Simulation summary

Q: What does r2SCAN meta-GGA give for the (1 0 0) facet of B-type Dy2O3 (terminated by a half layer of O, with DyO beneath, from the bulk band edges) (remark: 4f levels left out)?
A: The VBM depth below vacuum is 6.6 eV.

Task: estimate the HSE06 hybrid DFT result for chromium on the magnesium site in B6Ba2MgO12 in No. 148 (remark: further charges may be stable).
Answer: (+2/+1) CTL above the VBM 0.44 eV, (+2/+1) CTL below the CBM 6.76 eV, (+1/0) CTL above the VBM 4.44 eV, (+1/0) CTL below the CBM 2.75 eV, (0/−2) CTL above the VBM 6.59 eV and (0/−2) CTL below the CBM 0.61 eV

Task: estimate the r2SCAN with HSE06 band edges result for carbon on the arsenic site in AsGa.
Answer: (0/−1) CTL above the VBM 0.03 eV and (0/−1) CTL below the CBM 1.32 eV
When AsGa (F-43m) is measured, the defect level above the valence band is 27.1 meV, or 0.0271 eV (for C, acceptor, photoluminescence) and the defect level above the valence band is 0.026 eV (for C, shallow acceptor).

Task: estimate the r2SCAN meta-GGA result for the (0 1 0) facet of In4PtSr in No. 63 (In-terminated, with Sr beneath).
Answer: work function φ 3.7 eV

Q: What does r2SCAN+rVV10 give for ThS2Br2 in P-1?
A: The V/N is 31 Å^3/atom.

Task: estimate the HSE06 hybrid DFT result for phosphorus on the germanium site neighboring boron on the silicon site in zincblende GeSi (an ordered alloy) (remark: B_Si–P_Ge(0) can rearrange into a lower defect; shallow levels aren't counted).
Answer: charge state stable across the entire band gap 0 e

Q: What does r2SCAN+U give for the (11-20) facet of 2H-BaNiO3 (O-terminated, with BaNiO beneath)?
A: The outward displacement of the outermost O atoms relative to the slab centre is -0.15 Å.

Q: What does r2SCAN meta-GGA give for the (110) surface of AlV4S8 in F-43m (ending in S over S and V)?
A: The surface energy is 0.6 J m-2.

Task: estimate the HSE06 hybrid DFT result for the (1 1 -1) facet of FNZr in No. 14 (F-terminated, with N beneath, from the bulk band edges).
Answer: VBM depth below vacuum 6.1 eV

Task: estimate the r2SCAN meta-GGA result for the (101) surface of CaSc4Rh5 in P4/mmm (ending in half a plane of CaRh over ScRh).
Answer: work function φ 3.1 eV

Q: What does r2SCAN with HSE06 band edges give for a vacancy on the zinc sublattice in STeZn2 in No. 8 (site 2a at 0.23 0 0.75)?
A: The (−1/−2) CTL above the VBM is 0.70 eV and the (−1/−2) CTL below the CBM is 1.41 eV.

Task: estimate the r2SCAN with HSE06 band edges result for chlorine on the oxygen site in Al14Mg3O24 in No. 8 (site 2a at 0.27 0 0.63, in the growth that favours it most) (remark: further charges may be stable).
Answer: E_form (E_F at midgap) 0.85 eV